Computed values

Compound & Space group & System & Method & Remark & Result \\
\hline
Ga vacancy plus 3 H near the interface of Al2O3 on GaN(0001) & - & 0.8 Å inside GaN from interface 1, Al2O3/GaN on the (0001) Ga face & HSE06 & one site in one model; a metastable level; the defect moves or rebonds away from this site; includes a wider rearrangement of the stack; an unsure charge correction; this method missed its lab check & thermodynamic charge transition level ε(+4/+3) referenced to the GaN valence band maximum 1.06 eV \\
reaction 6 W(s) + chd(g) → 6 WC(s) + 4 H2(g) & - & chd: 1,3-cyclohexadiene & RPBE//rev-vdW-DF2 & not checked against measurements & ZPE-uncorrected reaction energy (electronic energies only) -1.02 eV; reaction Gibbs energy at 200 °C with all gaseous species at partial pressures of 1 bar -3.29 eV; reaction Gibbs energy at 300 °C with all gaseous species at partial pressures of 1 bar -3.57 eV; reaction Gibbs energy at 400 °C with all gaseous species at partial pressures of 1 bar -3.85 eV \\
first-order saddle point on the gas-phase protolysis pathway from Ta(NH2)2Cl3 + NH3 to Ta(NH2)3Cl2 + HCl & - & along the singlet reaction coordinate & ωB97X-D3(BJ) & - & breaking Ta–Cl bond length 3.58 Å; breaking-bond Ta-Cl MBO 0.14; breaking H–N bond length 1.44 Å; breaking-bond H-N MBO 0.28; d(Ta–N) of the forming bond 2.09 Å; MBO(Ta···N) for the bond being formed 0.88 \\
reaction Mo(CH2CHCH2)Cp(CO)2* → Mo(cyclo[CCHCHCHCH])(CH2CHCH2)(CO)2* + H* on Mo(321) & - & - & harmonic transition-state theory on RPBE//rev-vdW-DF2 & an adsorbate's ring lies on the surface, and has nearly left its metal & log10(k1/s⁻¹), forward step, T = 200 °C 4.2; log10(k1/s⁻¹), forward step, T = 300 °C 5.7; log10(k1/s⁻¹), forward step, T = 400 °C 6.8; log10(k_rev/s⁻¹) at 300 °C, per site at unit coverages -3.7 \\
monoclinic ZrO2(001) surface bearing 7.5 bridging OH groups per nm² & - & etch step *Zr + *OH + HCl(g) + H2O(g) → *Zr-Cl + H2O(g) + H2O(g) (HCl turning OH into H2O, with H2O as the proton's relay), 1.07 nm² surface cell & HSE06-D3(BJ)//r²SCAN+rVV10 & not checked against measurements & relative energy of the separated products (separated reactants = 0) 0.08 eV; ΔE on going from isolated reactants to isolated products at the preferred site among those tested -0.11 eV; reaction energy from separated reactants to adsorbed products -1.74 eV \\
gallium monoarsenide & - & Ga-site Zn next to a Ga-site vacancy (ZnGa–VGa), total spin moment of 1 μB in the -1 charge state and 0 μB in the -2 charge state & DD-r²SCAN & the same atoms are lower as another defect; the spin is unsure; the pair isn't bound at some charges; from an extrapolated curve; such values missed their lab check & lattice relaxation energy in charge state -1, starting from the relaxed structure of charge state -2 0.15 eV; S (q = -1, from the q = -2 geometry) 12 \\
AlH2Br(ads) → AlH2(ads) + Br(ads) on Al-terminated D023-ZrAl3(110) & - & - & rev-vdW-DF2 & this method missed its lab check & barrier height from the adsorbed reactant to the transition state 0.21 eV; TS energy vs. gas-phase reactant -1.99 eV \\
CuAu-I ordered InGaAs2 & - & In-site vacancy next to a H interstitial (V_In–H_i), layer-by-layer In/Ga ordering on (001) in place of the nearly random real alloy, charge q = -2, Cs-symmetric & r2SCAN & - & H-As bond distance at the defect in the 64-site cell with one k-point 1.511 Å; net integrated spin magnetization 0 μ_B \\
a free-standing (210) film of 8 cation layers cut from antipolar orthorhombic (Pbca) HfO2 & - & indexed on a 10.0 × 5.2 × 5.0 Å cell, with 6 H2O taken up on each face per 73 Å² cell & LDA on r²SCAN+rVV10 geometries & not checked against measurements; sensitive to the arrangement of H & magnitude of the vacuum-level step across the film 0.00 eV \\
Ni2Al3 & P-3m1, #164 & Al-site Mo (MoAl), most stable of the symmetry-inequivalent sites, chemical-potential limits from the pure elements or the onset of spontaneous vacancies, other compounds neglected & r2SCAN & not checked against measurements & solution energy of Mo under Ni-rich conditions, relative to bulk Mo 1.37 eV; solution energy of Mo under Al-rich conditions, relative to bulk Mo 2.43 eV \\
gaseous Ru(CO)4(NCMe) & - & name: (acetonitrile)tetracarbonylruthenium & binary-encounter-Bethe (BEB) theory on G0W0 levels//ωB97X-D3(BJ) & not checked against measurements & total electron ionization (EI) cross-section maximum 25.4 Å²; electron energy at which the ionization cross section peaks 84 eV \\
a shorted capacitor of polar (Pca21) ZrO2 (001) between W(110) electrodes & - & 8 cation planes thick, bcc W strained to fit the film, abrupt single-domain model, polarization counted from cubic fluorite, with 1 O removed for each outermost cation at its top interface, polarized away from the top interface & spin-polarized r²SCAN+rVV10 on geometries relaxed without spin & the same calculation in HSE06 missed its lab check & electron SBH at the interface on the tail side of the polarization vector 1.28 eV; EC − EF at the interface that the polarisation points towards 1.92 eV; hole barrier Φh at the interface with negative bound polarization charge 3.14 eV; hole barrier Φh at the interface with positive bound polarization charge 2.50 eV \\
amorphous mixed oxide of indium, gallium and zinc in the atomic proportions 4:1:1 & - & In atom (bonded to 6 O; 2.76 Å from the defect) at interstitial H (charge -1; as H on metal; nearest metals Ga at 1.6 Å, In at 2.8 Å, In at 3.1 Å, In at 3.3 Å and Ga at 3.3 Å) & r2SCAN & not checked against measurements; a learned potential made the glass; usually not the lowest form at this charge; without the cell's charged background, about 0.2 eV higher per unit of positive charge; with the core hole its sign may differ & In 1s binding energy shift without final-state effects, relative to the In average in the defect-free film -0.09 eV; In 1s binding energy shift in the initial-state approximation, relative to the same atom without the defect 0.09 eV \\
the reaction Al(N(CH3)2)* → Al* + N(CH3)2* on Al-terminated NiAl(100) & - & - & harmonic transition-state theory on RPBE//rev-vdW-DF2 & - & log10(k1/s⁻¹), forward step, T = 200 °C 5.7; log10(k1/s⁻¹), forward step, T = 300 °C 7.1; log10(k1/s⁻¹), forward step, T = 400 °C 8.0; log10(k_rev/s⁻¹) at 300 °C, per site at unit coverages 2.7 \\
O interstitial near the a-Al2O3/β-Ga2O3(-201) interface & - & 4.2 Å into the β-Ga2O3 from interface 1, bonded to 2 O at charge +2, bonded to 3 Ga at charge -2 & HISS & one site in one model; not converged with the cell's size; the same calculation in HSE06 missed its lab check & (0/-2) charge-state transition level above the valence-band edge of β-Ga2O3 3.88 eV \\
amorphous mixed oxide of indium, gallium and zinc in the atomic proportions 2:1:3 & - & O atom (bonded to 1 Ga and 2 Zn at 1.79 to 1.96 Å), melt-quench model no. 7, without defects & r2SCAN & such values missed their lab check; a learned potential made the glass & ¹⁷O quadrupolar coupling constant C_Q 4.68 MHz; ηQ 0.61 \\
cobalt monoaluminide & Pm-3m, #221 & relaxed [111] tensile loading at a fixed hydrostatic pressure of −2 GPa, stress and strain measured from equilibrium at that pressure & r2SCAN & run without spin, though a magnetic state lies lower at the highest stress & volumetric strain at a tensile strain of 1% 0.7 %; volumetric strain at a tensile strain of 2.5% 1.6 %; volumetric strain at a tensile strain of 5% 3.2 %; volumetric strain at a tensile strain of 7.5% 4.8 %; volumetric strain at a tensile strain of 10% 6.2 %; volumetric strain at a tensile strain of 12.5% 7.7 % \\
Zn4SeS3 & P-43m, #215 & Cu interstitial (Cu_i), ordered alloy & HSE06 & a lower state may be missing; this method missed its lab check & most positive stable charge 1 e; lowest stable charge state 0.00 e \\
CoCp(CO)2 adsorbed on GaN(0001), with NH2 on three in four of the top Ga atoms and NH3 on the rest & - & molecular adsorption, coverage 0.95 nm⁻² & r²SCAN+rVV10 & the slab has an unscreened polarization field & adsorption-induced deformation energy of the surface 0.01 eV; adsorbate contribution to the deformation energy 0.00 eV; adsorbate-surface interaction energy E_int at the adsorbed geometry -0.63 eV; E_ads,nl (nonlocal dispersion part of the adsorption energy) -0.38 eV \\
gas-phase dissociative electron attachment e⁻ + Pt(MeCp)Me2(NH2) → Pt(MeCp)Me2⁻ + NH2 & - & - & B2GP-PLYP-D3(BJ)//ωB97X-D3(BJ) & not checked against measurements & thermodynamic threshold energy at 0 K 0.56 eV \\
amorphous mixed oxide of indium, gallium and zinc in the atomic proportions 1:1:2 & - & H atom (neighbours Zn at 1.60 Å (which has 3 O), Zn at 1.91 Å (5 O); nearest O at 2.60 and 2.63 Å) at interstitial H (charge -1; as H on metal; nearest metals Zn at 1.6 Å, Zn at 1.9 Å, Ga at 2.5 Å, Zn at 2.6 Å and Ga at 3.0 Å) & r2SCAN & such values missed their lab check, which had only other elements; a learned potential made the glass; usually not the lowest form at this charge & quadrupolar coupling C_Q(²H) 0.058 MHz; ηQ 0.38 \\
4H-SiC & P63mc & P on C's site next to vanadium (V, which isn't a vacancy) on Si's site, 4H polytype, charge +1, spin 1/2, on the quasi-cubic site of C and the quasi-cubic site of Si, about Cs symmetry, nucleus: C with 3 Si at 1.87 to 1.91 Å and 1 V at 1.89 Å, 1.89 Å from the atom with the most spin & HSE06 & - & A(¹³C) principal value (smallest in magnitude) -15.7 MHz; ¹³C hyperfine tensor eigenvalue with the second-largest absolute value -16.3 MHz; ¹³C hyperfine tensor eigenvalue with the largest absolute value -23.1 MHz; core spin-polarisation contribution to the ¹³C Fermi contact term 6.85 MHz \\
orthorhombic antipolar Hf0.5Zr0.5O2 (space group No. 61, Pbca) containing magnesium on 6.25% of its cation sites and charge-balancing oxygen vacancies on 3.12% of its O sites & - & epitaxially strained to the (111) plane of the polar phase at 0% biaxial strain, in its own lowest-energy orientation, single Hf15Zr15Mg2O62 SQS & r²SCAN+rVV10 & - & unit-cell volume per cation site 33.26 Å3; mean of the two in-plane normal stresses (positive in tension) 0.8 GPa \\
amorphous oxide of In and Zn in the atomic ratio 1:1 & - & O atom (bonded to 2 In and 2 Zn; 2.83 Å from the defect) at an O vacancy with one H 4.2 Å away (charge +1; as H on metal; the missing O was bonded to 3 In and 1 Zn; the metals nearest to the vacant site are In at 2.0 Å, In at 2.3 Å, In at 2.5 Å, Zn at 2.6 Å and Zn at 2.6 Å) & HSE06 on r²SCAN geometries & such values missed their lab check; a learned potential made the glass & ¹⁷O quadrupolar coupling constant C_Q -2.47 MHz \\
second intermediate in the aqueous cleavage of the Si-N bond of Si(CH2SiH3)(OH)2-NHSiH3 (a cluster model of SiCN) by HO2⁻ (keeping its O-O bond) & - & 3 further explicit waters, etchant at 1 mol/L, associative path; at this point: adduct & ωB97M-V/SMD//B3LYP-D4 & - & Wiberg bond order (WBO) of the silicon–nitrogen bond to the leaving group 0.29; central Si atomic charge (IAO) 1.73 e; intrinsic atomic orbital (IAO) charge of the departing nitrogen -0.95 e \\
Si0.5Ge0.5(100)-2×1 with one Cl saturating the dangling bond of each dimer atom & - & etch step Cl2(g) → Cl (held as an anion, near the surface but with no covalent bond to it) + Cl (on a further Ge and a further Si), with the surface's Ge-Si parted (the first reaction of Cl2 near the Si-Ge back bond of (*Ge)2(*GeCl)SiCl), near the site: one Ge that starts bonded to Si at 2.38, Ge at 2.44, Ge at 2.44 and Ge at 2.45 Å, 1.22 nm² cell & HSE06-D3(BJ)//r²SCAN+rVV10 & its k-points omit Γ, so the gap may be too wide; one random arrangement of the alloy & calculated Eg of the thin slab before reaction, surface states included 1.89 eV; vacuum-aligned HOMO level of the starting slab -6.60 eV; slab conduction band minimum (CBM) including surface states, relative to vacuum, before reaction -4.71 eV; calculated gap between the highest occupied and lowest unoccupied levels of the thin slab at the TS, including surface states 1.71 eV; calculated thin-slab band gap including surface states with the products adsorbed 1.53 eV \\
NbN & Fm-3m & in biaxial tension in (111), equal strains in the plane, free along its normal & r2SCAN & in r2SCAN the structure is unstable, or nearly so, even before it's strained & small-strain biaxial modulus 309 GPa \\
amorphous mixed oxide of indium, gallium and zinc in the atomic proportions 1:3:2 & - & O atom (bonded to 3 Ga at 1.84 to 1.96 Å), melt-quench model no. 8, without defects & HSE06 on r²SCAN geometries & such values missed their lab check; a learned potential made the glass & ¹⁷O quadrupolar coupling constant C_Q 4.26 MHz \\
amorphous mixed oxide of indium, gallium and zinc in the atomic proportions 1:3:6 & - & Zn atom (bonded to 4 O; 3.27 Å from the defect) at an O vacancy with one H 3.7 Å away (charge -1; as H on metal; the missing O was bonded to 1 Ga and 3 Zn; the metals nearest to the vacant site are Ga at 1.3 Å, Ga at 1.7 Å, Zn at 2.3 Å, Zn at 3.3 Å and Zn at 3.4 Å) & LAK on r²SCAN geometries & such values missed their lab check; a learned potential made the glass; metals trap two of the electrons, and in HSE06 such forms are almost never as stable as charge +1 & C_Q(⁶⁷Zn) -16.1 MHz \\
glassy Ga2O3 & - & Ga atom (bonded to 5 O; 1.99 Å from the defect) at an O vacancy (charge +2; the missing O was bonded to 3 Ga; nearest metals Ga at 1.4 Å, Ga at 2.0 Å, Ga at 2.3 Å, Ga at 2.7 Å and Ga at 3.3 Å) & LAK on r²SCAN geometries & such values missed their lab check; a learned potential made the glass & ⁷¹Ga C_Q -16.4 MHz \\
gaseous RuI4 & - & name: ruthenium tetraiodide & binary-encounter-Bethe (BEB) theory on G0W0 levels//ωB97X-D3(BJ) & not checked against measurements & Maxwellian electron-impact ionization rate coefficient at Te = 2 eV 1.8e-15 m³/s; Maxwellian electron-impact ionization rate coefficient at Te = 3 eV 1.2e-14 m³/s; Maxwellian electron-impact ionization rate coefficient at Te = 5 eV 6.3e-14 m³/s; Maxwellian electron-impact ionization rate coefficient at Te = 10 eV 2.6e-13 m³/s \\
boron in place of an titanium atom in amorphous TiB2 & - & arithmetic mean over sites & r2SCAN & not checked against measurements; a learned potential made the glass; some hops don't start from their lowest state; some hops differ from the host atom's; only 2 sites gave a value; sites were chosen for an easy hop of the host's atom & energy gained on bringing a Ti vacancy from far away to a neighbouring site 0.07 eV \\